DFT results

According to PBE, TiO2 in P3121 (-0.75% uniaxial strain along [0001]) has a strain energy of 0.167 meV per atom and a uniaxial stress σ (positive in tension) of -0.334 GPa.
At the PET-MAD-S 1.6+D3(BJ) (machine-learned potential) level, trigonal HfSnS$_2$Se$_2$ in P3m1 (-4.5% (0001) biaxial strain) shows a strain energy of 50.83 meV per atom and an average of the two in-plane principal stresses (tension taken as positive) of -7.805 GPa.